Simulation summary

According to r²SCAN with HSE06 band edges + a polaron self-interaction correction, a Be-for-Al substitution in rhombohedral aluminum trifluoride (remark: this method missed its lab check on levels) has a ZPL (e⁻ capture at q = 0) of 6.79 eV, a lattice reorganization energy λ (e⁻ capture, initial q = 0) of 2.13 eV, a mean energy of the phonons coupled to electron capture by a center of charge 0 of 64 meV, a lower bound on the electron–phonon coupling strength (Huang–Rhys S) for electron capture at defect charge 0 of 33.1, a classical ΔEb for nonradiative electron capture at charge 0 of 2.54 eV and a PL band width W(300 K) for electron capture by the 0 state of 0.95 eV.
At the r²SCAN with HSE06 band edges + a polaron self-interaction correction level, interstitial K in alpha-aluminium oxide (remark: a lower state may be missing) shows a zero-phonon line energy E_ZPL for capture of a hole by the defect with charge 0 of 6.55 eV, a relaxation energy for hole capture in charge state 0 of 1.49 eV, an avg. phonon energy (h⁺ capture at q = 0) of 72 meV, a lower-bound Huang-Rhys factor for capture of a hole by the defect with charge 0 of 20.8, a classical hole capture barrier from the configuration coordinate diagram (initial charge 0) of 4.30 eV and a 300 K emission peak width (FWHM) for capture of a VBM hole by the 0 charge state of 0.82 eV.
At the r²SCAN with HSE06 band edges level, interstitial P in germanium (Ge) (remark: an unsure finite-size correction; a lower state may be missing; a charge may not be stable; this method missed its lab check on levels) shows a ZPL (e⁻ capture at q = +1) of 0.39 eV, a lattice reorganization energy λ (e⁻ capture, initial q = +1) of 0.30 eV, a mean energy of the phonons coupled to electron capture by a center of charge +1 of 18 meV, a lower bound on the electron–phonon coupling strength (Huang–Rhys S) for electron capture at defect charge +1 of 16.3 and a classical ΔEb for nonradiative electron capture at charge +1 of 0.01 eV.
According to hybrid DFT (HSE06), a La-for-Hf substitution in hafnium dioxide (HfO2) (Pca21, orthorhombic) (remark: not checked against measurements) has a ZPL (e⁻ capture at q = 0) of 5.33 eV, a lattice reorganization energy λ (e⁻ capture, initial q = 0) of 1.47 eV, a mean energy of the phonons coupled to electron capture by a center of charge 0 of 71 meV, a lower bound on the electron–phonon coupling strength (Huang–Rhys S) for electron capture at defect charge 0 of 20.6, a classical ΔEb for nonradiative electron capture at charge 0 of 2.52 eV and a peak photon energy emitted if electron capture by the 0 charge state is radiative of 3.85 eV.
According to DD-RSH-CAM, Mo on Ga's site in β-Ga2O3 (C2/m) (on the 4i site with 4 O neighbours at a mean 1.85 Å) has a ZPL (e⁻ capture at q = +3) of 3.21 eV, a lattice reorganization energy λ (e⁻ capture, initial q = +3) of 1.23 eV, a mean energy of the phonons coupled to electron capture by a center of charge +3 of 95 meV, a lower bound on the electron–phonon coupling strength (Huang–Rhys S) for electron capture at defect charge +3 of 12.9, a classical ΔEb for nonradiative electron capture at charge +3 of 0.81 eV and a peak photon energy emitted if electron capture by the +3 charge state is radiative of 1.99 eV.
At the hybrid DFT (HSE06) level, a Fe-for-Ga substitution in CuAu-I Ga0.5Al0.5As (alloy with ordered site occupancies) (remark: this method missed its lab check on levels) shows a ZPL (e⁻ capture at q = 0) of 1.29 eV, a lattice reorganization energy λ (e⁻ capture, initial q = 0) of 0.11 eV, a peak photon energy emitted if electron capture by the 0 charge state is radiative of 1.18 eV and a PL band width W(300 K) for electron capture by the 0 state of 0.18 eV.
According to r²SCAN with HSE06 band edges, interstitial N in magnesia (MgO) (remark: a lower state may be missing) has a zero-phonon line energy E_ZPL for capture of a hole by the defect with charge -1 of 3.94 eV, a relaxation energy for hole capture in charge state -1 of 1.43 eV, an avg. phonon energy (h⁺ capture at q = -1) of 83 meV, a lower-bound Huang-Rhys factor for capture of a hole by the defect with charge -1 of 17.2, a classical hole capture barrier from the configuration coordinate diagram (initial charge -1) of 1.11 eV and a 300 K emission peak width (FWHM) for capture of a VBM hole by the -1 charge state of 0.84 eV.
According to DD-RSH-CAM, a W-for-B substitution in boron nitride (BN) (F-43m, cubic) has a zero-phonon line energy E_ZPL for capture of a hole by the defect with charge 0 of 4.70 eV, a relaxation energy for hole capture in charge state 0 of 0.56 eV, an avg. phonon energy (h⁺ capture at q = 0) of 103 meV, a classical hole capture barrier from the configuration coordinate diagram (initial charge 0) of 7.60 eV, a free-to-bound emission peak (radiative hole capture, initial q = 0) of 4.14 eV and a 300 K emission peak width (FWHM) for capture of a VBM hole by the 0 charge state of 0.58 eV.
According to hybrid DFT (HSE06), a Ti-for-Zr substitution in monoclinic zirconium oxide (P21/c, monoclinic) (remark: this method missed its lab check on levels) has a zero-phonon line energy E_ZPL for capture of a hole by the defect with charge -1 of 3.75 eV, a relaxation energy for hole capture in charge state -1 of 1.02 eV, an avg. phonon energy (h⁺ capture at q = -1) of 72 meV, a lower-bound Huang-Rhys factor for capture of a hole by the defect with charge -1 of 14.1, a classical hole capture barrier from the configuration coordinate diagram (initial charge -1) of 1.83 eV and a free-to-bound emission peak (radiative hole capture, initial q = -1) of 2.73 eV.
At the hybrid DFT (HSE06) level, a Hf-for-Pb substitution in macedonite (lead titanium oxide) shows a zero-phonon line energy E_ZPL for capture of a hole by the defect with charge +1 of 2.65 eV, a relaxation energy for hole capture in charge state +1 of 0.89 eV, an avg. phonon energy (h⁺ capture at q = +1) of 79 meV, a lower-bound Huang-Rhys factor for capture of a hole by the defect with charge +1 of 11.1, a classical hole capture barrier from the configuration coordinate diagram (initial charge +1) of 0.88 eV and a free-to-bound emission peak (radiative hole capture, initial q = +1) of 1.76 eV.
According to hybrid DFT (HSE06), interstitial Ti in diamond cubic Si (Fd-3m) (remark: a lower state may be missing; this method missed its lab check on levels) has a zero-phonon line energy E_ZPL for capture of a hole by the defect with charge 0 of 0.96 eV, a relaxation energy for hole capture in charge state 0 of 0.05 eV, a free-to-bound emission peak (radiative hole capture, initial q = 0) of 0.91 eV and a 300 K emission peak width (FWHM) for capture of a VBM hole by the 0 charge state of 0.12 eV.
At the hybrid DFT (HSE06) level, a Sc-for-Si substitution in 4H-carborundum (2a site, CN = 4 (C), d_avg = 1.88 Å) (remark: not checked against measurements) shows a ZPL (e⁻ capture at q = 0) of 2.70 eV, a lattice reorganization energy λ (e⁻ capture, initial q = 0) of 0.49 eV, a mean energy of the phonons coupled to electron capture by a center of charge 0 of 80 meV, a lower bound on the electron–phonon coupling strength (Huang–Rhys S) for electron capture at defect charge 0 of 6.1, a classical ΔEb for nonradiative electron capture at charge 0 of 2.49 eV and a peak photon energy emitted if electron capture by the 0 charge state is radiative of 2.21 eV.
At the r²SCAN with HSE06 band edges level, interstitial Mg in C (Fd-3m) (remark: the carriers may be the host's own; a lower state may be missing; an unsure finite-size correction) shows a ZPL (e⁻ capture at q = +2) of 3.04 eV, a lattice reorganization energy λ (e⁻ capture, initial q = +2) of 1.22 eV, a mean energy of the phonons coupled to electron capture by a center of charge +2 of 49 meV, a lower bound on the electron–phonon coupling strength (Huang–Rhys S) for electron capture at defect charge +2 of 25.2, a classical ΔEb for nonradiative electron capture at charge +2 of 0.67 eV and a PL band width W(300 K) for electron capture by the +2 state of 0.67 eV.
At the DD-RSH-CAM level, a Sn-for-S substitution in 3R-molybdenum(IV) sulfide (R3m, rhombohedral) (3a site, CN = 3 (Mo), d_avg = 2.40 Å) shows a ZPL (e⁻ capture at q = 0) of 0.83 eV, a lattice reorganization energy λ (e⁻ capture, initial q = 0) of 0.10 eV, a mean energy of the phonons coupled to electron capture by a center of charge 0 of 24 meV, a lower bound on the electron–phonon coupling strength (Huang–Rhys S) for electron capture at defect charge 0 of 4.1, a classical ΔEb for nonradiative electron capture at charge 0 of 1.39 eV and a peak photon energy emitted if electron capture by the 0 charge state is radiative of 0.74 eV.
According to r²SCAN+rVV10 with HSE06 band edges, Fe on W's site in 2H-WS2 (P63/mmc) (remark: this method missed its lab check on levels) has a ZPL (e⁻ capture at q = 0) of 0.88 eV, a lattice reorganization energy λ (e⁻ capture, initial q = 0) of 0.13 eV, a mean energy of the phonons coupled to electron capture by a center of charge 0 of 25 meV, a lower bound on the electron–phonon coupling strength (Huang–Rhys S) for electron capture at defect charge 0 of 5.4, a classical ΔEb for nonradiative electron capture at charge 0 of 1.04 eV and a PL band width W(300 K) for electron capture by the 0 state of 0.20 eV.
According to r²SCAN with HSE06 band edges, a Nb-for-Te substitution in alpha-tellurium(IV) oxide (remark: this method missed its lab check on levels) has a zero-phonon line energy E_ZPL for capture of a hole by the defect with charge -1 of 2.49 eV, a relaxation energy for hole capture in charge state -1 of 0.83 eV, an avg. phonon energy (h⁺ capture at q = -1) of 47 meV, a lower-bound Huang-Rhys factor for capture of a hole by the defect with charge -1 of 17.8, a classical hole capture barrier from the configuration coordinate diagram (initial charge -1) of 0.84 eV and a 300 K emission peak width (FWHM) for capture of a VBM hole by the -1 charge state of 0.55 eV.
At the DD-RSH-CAM level, interstitial Mo in α-quartz germanium oxide (P3121, trigonal) (remark: a lower state may be missing; this method missed its lab check on levels) shows a ZPL (e⁻ capture at q = +4) of 4.42 eV, a lattice reorganization energy λ (e⁻ capture, initial q = +4) of 1.00 eV, a peak photon energy emitted if electron capture by the +4 charge state is radiative of 3.42 eV and a PL band width W(300 K) for electron capture by the +4 state of 0.69 eV.
At the hybrid DFT (HSE06) level, Bi on Si's site in Si2ON2 (Cmc21) (remark: this method missed its lab check on levels) shows a ZPL (e⁻ capture at q = 0) of 4.10 eV, a lattice reorganization energy λ (e⁻ capture, initial q = 0) of 1.21 eV, a mean energy of the phonons coupled to electron capture by a center of charge 0 of 79 meV, a classical ΔEb for nonradiative electron capture at charge 0 of 1.74 eV, a peak photon energy emitted if electron capture by the 0 charge state is radiative of 2.90 eV and a PL band width W(300 K) for electron capture by the 0 state of 0.76 eV.
According to DD-RSH-CAM, a C-for-Y substitution in YAG (yttrium aluminum garnet) (remark: this method missed its lab check on levels) has a zero-phonon line energy E_ZPL for capture of a hole by the defect with charge 0 of 4.96 eV, a relaxation energy for hole capture in charge state 0 of 2.65 eV, an avg. phonon energy (h⁺ capture at q = 0) of 104 meV, a lower-bound Huang-Rhys factor for capture of a hole by the defect with charge 0 of 25.3, a classical hole capture barrier from the configuration coordinate diagram (initial charge 0) of 0.51 eV and a free-to-bound emission peak (radiative hole capture, initial q = 0) of 2.31 eV.
At the r²SCAN with HSE06 band edges level, a Ta-for-Zr substitution in ordered Hf0.5Zr0.5O2 (P21, monoclinic) (alloy with ordered site occupancies) (remark: this method missed its lab check on levels) shows a zero-phonon line energy E_ZPL for capture of a hole by the defect with charge 0 of 4.62 eV, a relaxation energy for hole capture in charge state 0 of 0.84 eV, an avg. phonon energy (h⁺ capture at q = 0) of 77 meV, a lower-bound Huang-Rhys factor for capture of a hole by the defect with charge 0 of 11.0, a classical hole capture barrier from the configuration coordinate diagram (initial charge 0) of 4.23 eV and a 300 K emission peak width (FWHM) for capture of a VBM hole by the 0 charge state of 0.63 eV.
According to hybrid DFT (HSE06), Fe on Al's site in ScAl7N8 (Cm) (an ordered alloy, on the 2a site with 4 N neighbours at a mean 1.91 Å) (remark: this method missed its lab check on levels) has a zero-phonon line energy E_ZPL for capture of a hole by the defect with charge -1 of 3.19 eV, a relaxation energy for hole capture in charge state -1 of 0.71 eV, an avg. phonon energy (h⁺ capture at q = -1) of 78 meV, a lower-bound Huang-Rhys factor for capture of a hole by the defect with charge -1 of 9.1, a classical hole capture barrier from the configuration coordinate diagram (initial charge -1) of 2.15 eV and a free-to-bound emission peak (radiative hole capture, initial q = -1) of 2.48 eV.
According to DD-RSH-CAM, a Cu-for-Ba substitution in tetragonal barium titanium oxide (P4mm, tetragonal) (remark: the perfect host is probably unstable at 0 K; this method missed its lab check on levels) has a ZPL (e⁻ capture at q = +1) of 3.60 eV, a lattice reorganization energy λ (e⁻ capture, initial q = +1) of 1.08 eV, a mean energy of the phonons coupled to electron capture by a center of charge +1 of 75 meV, a lower bound on the electron–phonon coupling strength (Huang–Rhys S) for electron capture at defect charge +1 of 14.4, a classical ΔEb for nonradiative electron capture at charge +1 of 1.47 eV and a peak photon energy emitted if electron capture by the +1 charge state is radiative of 2.52 eV.
At the hybrid DFT (HSE06) level, a N-for-Se substitution in cristobalite-like germanium(IV) selenide (I-42d, tetragonal) (remark: a lower state may be missing; not checked against measurements) shows a ZPL (e⁻ capture at q = 0) of 1.93 eV, a lattice reorganization energy λ (e⁻ capture, initial q = 0) of 0.51 eV, a mean energy of the phonons coupled to electron capture by a center of charge 0 of 37 meV, a lower bound on the electron–phonon coupling strength (Huang–Rhys S) for electron capture at defect charge 0 of 13.7, a classical ΔEb for nonradiative electron capture at charge 0 of 1.00 eV and a peak photon energy emitted if electron capture by the 0 charge state is radiative of 1.42 eV.
According to DD-RSH-CAM, a Ti-for-Mg substitution in ordered Mg0.125Zn0.875Se (F-43m, cubic) (alloy with ordered site occupancies) (remark: this method missed its lab check on levels) has a zero-phonon line energy E_ZPL for capture of a hole by the defect with charge 0 of 1.71 eV, a relaxation energy for hole capture in charge state 0 of 0.41 eV, an avg. phonon energy (h⁺ capture at q = 0) of 26 meV, a lower-bound Huang-Rhys factor for capture of a hole by the defect with charge 0 of 16.0, a classical hole capture barrier from the configuration coordinate diagram (initial charge 0) of 1.03 eV and a free-to-bound emission peak (radiative hole capture, initial q = 0) of 1.30 eV.